DFT results

At the DFT (r2SCAN) level, tetragonal Pd6ThY in P4/mmm shows a permittivity at 633 nm (ε1) of 24 and a permittivity at 633 nm (ε2) of 24.